We ran r2SCAN on the CuInSeS(0 1 0) surface in Cc (outermost layer CuS, subsurface In, from the bulk band edges) and found that its EA is 4.88 eV.
When the cubic RbCdF3(1 0 0) surface (outermost layer RbF, subsurface CdF2, from the bulk band edges) is calculated with r2SCAN, the EA is 2.13 eV.
We ran HSE06 on the antifluorite Mg2Ge(1 1 1) surface in Fm-3m (outermost layer Mg, subsurface Ge, from the bulk band edges) and found that its EA is 2.81 eV.
When the Cu3PSe2S2(1 0 0) surface in Pmn21 (outermost layer S, subsurface 2 Cu, from the bulk band edges) is calculated with HSE06, the EA is 4.75 eV.
When the NaFeF3(0 0 1) surface in Cmcm (outermost layer NaF, subsurface F, from the bulk band edges) is calculated with r2SCAN+U, the EA is 1.43 eV.
We ran HSE06 on the Sb3AsTe6(1 0 -1) surface in P21/m (outermost layer Te, subsurface Sb, from the bulk band edges) and found that its EA is 4.57 eV.
We ran HSE06 on the ordered Sr0.5Ca1.5Sn(0 1 0) surface in Pmc21 (outermost layer Ca, subsurface Sn, from the bulk band edges) and found that its EA is 2.36 eV.
We ran r2SCAN+U on the rutile-type MnF2(1 1 0) surface (outermost layer F, subsurface Mn2F2, from the bulk band edges) and found that its EA is 3.27 eV.
We ran HSE06 on the ordered ZnSnSb0.5As1.5(1 0 0) surface in C2 (outermost layer half a layer of As, subsurface ZnSn, from the bulk band edges) and found that its EA is 4.50 eV.
We ran HSE06 on the (100) surface of BaY2ZnO5 in Pnma (ending in 2 O over Y, from the bulk band edges) and found that its EA is 0.37 eV.
We ran HSE06 on the Sr2ZnF6(1 1 2) surface in Cmce (outermost layer F (out of SrF2), subsurface F and Sr, from the bulk band edges) and found that its EA is 1.25 eV.
When the (01-1) surface of Gd5Y11O24 in P1 (ending in YO2 over O, from the bulk band edges) is calculated with r2SCAN, the EA is 0.75 eV.
We ran HSE06 on the ordered CuGa0.5Al0.5Se2(1 0 1) surface in I-4 (outermost layer Se, subsurface Al, Se and Ga, from the bulk band edges) and found that its EA is 4.09 eV.
When the (110) surface of GaP2O6F in C2/c (ending in O over PO, from the bulk band edges) is calculated with r2SCAN, the EA is 4.92 eV.
When the MnCr2Se4(2 0 -1) surface in C2/m (outermost layer Se, subsurface Cr, from the bulk band edges) is calculated with HSE06, the EA is 4.46 eV.
When the TlEuMo2O8(1 0 0) surface in P4/nnc (outermost layer 2 O, subsurface 2 O and TlEuMo2, from the bulk band edges) is calculated with r2SCAN, the EA is 7.02 eV.
When the CrSnO4(0 0 1) surface in P21/c (outermost layer O, subsurface O and CrSn, from the bulk band edges) is calculated with r2SCAN, the EA is 5.90 eV.
In experiments on SrO (Fm-3m), the electron affinity is 1 eV. When the rocksalt SrO(2 1 0) surface in Fm-3m (outermost layer SrO, subsurface SrO, from the bulk band edges) is calculated with HSE06, the EA is -0.20 eV.
We ran HSE06 on the ordered CuGaTe0.5S1.5(1 1 -1) surface in C2 (outermost layer Cu, subsurface 2 S, from the bulk band edges) and found that its EA is 3.98 eV.
We ran HSE06 on the sillenite Bi12TiO20(3 1 0) surface (outermost layer Bi (out of Bi2O3), subsurface half a layer of O, 3 O, half a layer of O, O, BiO3 (out of Bi2O3) and Bi2O, from the bulk band edges) and found that its EA is 2.22 eV.
When the (10-11) surface of Rb4CaBr6 in R-3c (ending in Br over half a plane of Rb and Rb, from the bulk band edges) is calculated with r2SCAN+rVV10, the EA is 1.17 eV.
When the SbPO4(1 0 1) surface in P21/m (outermost layer O, subsurface O and P, from the bulk band edges) is calculated with HSE06, the EA is 2.87 eV.
When the Ag2CdGeS4(1 1 0) surface in Pna21 (outermost layer S, subsurface Ag3GeS, from the bulk band edges) is calculated with HSE06, the EA is 4.63 eV.
We ran HSE06 on the anti-Ruddlesden–Popper Ba4As2O(0 0 1) surface in I4/mmm (outermost layer Ba, subsurface As, from the bulk band edges) and found that its EA is 2.16 eV.